Computed values

When the reaction Ni(iPr-dad)2(g) + 1/2 Si2H6(g) → NiSi(s) + 10/3 CH3CHCH2(g) + 2 CH3CN(g) + 2 HCN(g) + 7/2 H2(g) (iPr-dad: 1,4-diisopropyl-1,4-diazabutadiene) is calculated with RPBE//rev-vdW-DF2 (remark: this method missed its lab check, putting depositions too far uphill), the electronic reaction energy is 3.01 eV, the reaction free energy with each gas at 1 bar (200 °C) is -5.19 eV, the reaction free energy with each gas at 1 bar (300 °C) is -6.68 eV and the reaction free energy with each gas at 1 bar (400 °C) is -8.16 eV.
When phosphorus in an interstitial position in NiSi2 (nickel silicide) in #225 is calculated with DFT-PBEsol (remark: not checked against measurements; the real crystal may never be dilute in its defects; may not be converged with the cell's size), the formation energy relative to that of P's most stable site (extreme Ni-rich limit, where a native defect costs no energy) is 3.28 eV, the formation energy relative to that of P's most stable site (extreme Si-rich limit, where a native defect costs no energy) is 2.73 eV and the formation energy relative to that of P's most stable site (chemical potentials midway between their two extremes) is 2.93 eV.
We ran transition-state theory on r2SCAN+rVV10 on the reaction Ge2H6 → Ge2H5* + H* (with the H going to the surface's O, opening one of the surface's Si-O bonds) on dried amorphous SiO2, with strained, exposed Si and 1.4 free OH per nm² (1.45 nm² cell, gas at 10 Pa) (remark: this method missed its lab check on sticking probabilities; one patch of a glass that a learned potential made; the slab has a lower form) and found that its Arrhenius activation energy of the reaction from the adsorbed state (250 °C) is 1.27 eV, its log10 of the prefactor of the reaction from the adsorbed state in s⁻¹ (250 °C) is 12.8, its log10 of the rate constant of the reaction from the adsorbed state in s⁻¹ (250 °C) is 0.6, its log10 of the reverse rate constant in s⁻¹ (250 °C) is -5.6 and its log10 of the reaction probability per collision (250 °C) is -11.4.
We ran optB88-vdW//rev-vdW-DF2 on the reaction NH3* → NH2* + H* on Ru(0001) precovered with 1.3 dmpd per nm² (1.59 nm² cell, dmpd: 2,4-dimethylpentadienyl) (remark: not checked against measurements) and found that its reaction energy (each species adsorbed separately) is -0.24 eV.
When the gas-phase dissociation AgO⁺ → Ag + O⁺ is calculated with ωB97M-V//ωB97X-D3(BJ) (remark: not checked against measurements; unsure, as CCSD(T) disagrees), the dissociation energy at 0 K is 7.07 eV.
When an O atom (bonded to 1 Ga and 3 Zn; 2.97 Å from the defect) at an O vacancy (charge +2; the missing O was bonded to 1 In, 1 Ga and 1 Zn; nearest metals In at 2.3 Å, Zn at 2.4 Å, Ga at 2.7 Å, Zn at 2.9 Å and Zn at 3.5 Å) in amorphous InGaZnO4 of low density (4.75 g/cm³) is calculated with HSE06 on r2SCAN geometries (remark: such values missed their lab check; a learned potential made the glass; includes a lasting rearrangement of the glass), the quadrupole coupling C_Q of ¹⁷O is -1.70 MHz.
When a substitutional rhenium impurity in diamond (C) (in the q = -1 charge state) is calculated with PBEsol (partly with r2SCAN force constants) + T-matrix (remark: not checked against measurements; from a small supercell, whose images affect the defect strongly), the resonant phonon-scattering frequency is 4.7 THz.
We ran rev-vdW-DF2 on RhCl(PF3) adsorbed on Rh(111) already carrying 6.0 Cl adatoms per square nanometre (surface cell area 1.01 nm²) (remark: the layer rearranges into a higher form than its reference, and a lower one may exist; an adsorbed state may be short-lived) and found that its shortest bond from adsorbate Rh to surface Rh is 2.44 Å, its shortest bond from adsorbate Cl to surface Rh is 2.40 Å, its shortest bond from adsorbate P to surface Rh is 2.27 Å, its Rh-Cl bond length within the adsorbate is 2.34 Å, its Rh-P bond length within the adsorbate is 2.33 Å and its longest F-P bond length within the adsorbate is 1.61 Å.
When ruthenium diffusion by exchange with a vacancy in Ta4N3 (tantalum nitride) in #139 (ordered alloy, substitutional on Ta sites and paired with V_Ta, chemical-potential limits at the pure elements or where vacancies form spontaneously, no competing phases considered) is calculated with DFT-r2SCAN (remark: this method missed its lab check; diffusion in real samples may be far faster), the activation energy of diffusion with equilibrium vacancies (Ta-rich) is 3.86 eV and the activation energy of diffusion with equilibrium vacancies (N-rich) is 3.58 eV.
When CH2CCH adsorbed on Mo(110) is calculated with rev-vdW-DF2, the shortest bond from adsorbate C to surface Mo is 2.13 Å, the longest C-H bond length within the adsorbate is 1.10 Å and the longest C-C bond length within the adsorbate is 1.44 Å.
When substitutional defect Te_S in an unsupported GaS sheet one monolayer thick is calculated with r2SCAN+rVV10 (remark: not checked against measurements), the formation energy when neutral (from solid Te and α-S) is 0.97 eV.
We ran DFT-r2SCAN on a Si dangling bond (backed by three Si, a centre of the Pb family) near the interface of SiO2 on Si(110) (0.7 Å into the Si from interface 2, total charge 0, reaction: Si• + HF → Si-F + H) (remark: one path at one site in one model; the released atom ends up bonded, not free; an end point may not be fully relaxed; more than one step, with one saddle converged; the path dips below its start; only H's modes are counted; not checked against measurements) and found that its zero-point correction to the forward barrier (with hydrogen) is -0.210 eV, its zero-point correction to the forward barrier (with deuterium) is -0.149 eV, its zero-point correction to the reverse barrier (with hydrogen) is -0.107 eV, its zero-point correction to the reverse barrier (with deuterium) is -0.076 eV, its zero-point correction to the reaction energy (with hydrogen) is -0.103 eV and its zero-point correction to the reaction energy (with deuterium) is -0.073 eV.
We ran DFT-r2SCAN on the Σ5 (110)/(7-10)[001] asymmetric tilt grain boundary in fcc Cu and found that its radius of the largest interstitial hole, to the nearest nucleus is 2.00 Å.
When the reaction Zr(hfac)* + Hhfac(g) → Zr(hfac)2* + H* (on O) at a top Zr atom (originally bonded to 6 O) on clean m-ZrO2(-111) (1.33 nm² surface cell) is calculated with HSE06-D3(BJ)//r2SCAN+rVV10 (remark: not checked against measurements; a state may be metastable), the reaction energy of the ligand's uptake is -2.24 eV.
We ran r2SCAN+rVV10 on an α-In2Se3/α-In2Se3 bilayer (top layer fourfold side up, bottom layer fourfold side down) undergoing interlayer translation from AbBcA BaCcB to AbBcA CbAaC (+1% in-plane biaxial strain, sites labeled bottom to top, uppercase for anions and lowercase for cations) (remark: not checked against measurements; a change to the β form may be easier than sliding) and found that its sliding barrier is 23.56 meV per unit cell and its sliding barrier per area is 1.644 meV/Å².
We ran ωB97X-D3(BJ) on gaseous SnH2F2 (name: difluorodihydridotin) and found that its Sn-H distance (center to ligand) is 1.686 Å, its Sn-F distance (center to ligand) is 1.911 Å, its F-Sn-F angle is 103 degrees, its F-Sn-H angle is 107 degrees and its H-Sn-H angle is 123 degrees.